First-principles data

Cu1 Hf4 In1 N2 [P-6m2, No. 187] / r2SCAN meta-GGA / volume-normalised absorption cross-section of a small spherical particle in water over 400–700 nm: 16 μm²/μm³ / volume-normalised absorption cross-section of a small spherical particle in water over 700–1350 nm: 4.1 μm²/μm³
K2NaIBr6 [P-1] / r²SCAN+rVV10 / average Bader charge of K: 0.86 e / average Bader charge of Na: 0.88 e / average Bader charge of I: 0.75 e / average Bader charge of Br: -0.56 e
Eu2 O12 S3 [R-3c, No. 167] / r2SCAN meta-GGA / principal EFG component V_zz at the S site: 0.45 ×10²¹ V/m² / quadrupole asymmetry parameter for sulfur: 0.18 / size of the S NMR quadrupolar coupling C_Q: 0.754 MHz / highest nuclear quadrupole resonance frequency of sulfur: 0.379 MHz
Bi1 S2 Sc1 [P1, No. 1] / r²SCAN+rVV10 shifted to the HSE06 gap / n(0): 3.20 / ion-clamped dielectric constant: 10.2 / refractive index at 589 nm: 3.70 / birefringence in the long-wavelength limit: 0.271 / Δn at 589 nm: 0.322 / direct optical absorption onset E_onset at 1 μm⁻¹: 1.21 eV
Ga1 Ru2 Sb1 [Fm-3m, No. 225] / r2SCAN meta-GGA / modulus of rigidity (G): 73.8 GPa / elastic modulus (E): 198 GPa / Poisson's ratio: 0.34 / mass per unit volume: 10.8 g/cm3 / bulk modulus: 209 GPa / universal anisotropy factor A_U: 0.94
Bi2 Sr1 Zr1 [R-3m, No. 166] / r²SCAN+rVV10 / interband contribution to ε_2 at 3 eV: 10 / interband contribution to ε_2 at 5 eV: 8.7
Nb1 Ni1 Ti1 [Fmmm, No. 69] / r2SCAN meta-GGA / minimum Ni–Ni interatomic distance: 2.45 Å / shortest Ti–Ni bond length: 2.53 Å / minimum Nb–Nb interatomic distance: 2.59 Å
As1 Ca1 Pd2 [Pnma, No. 62] / r2SCAN meta-GGA / L*: 72 / CIE 1976 a* coordinate: 5 / b* coordinate in CIELAB colour space: -1 / C* value in CIELAB color space: 5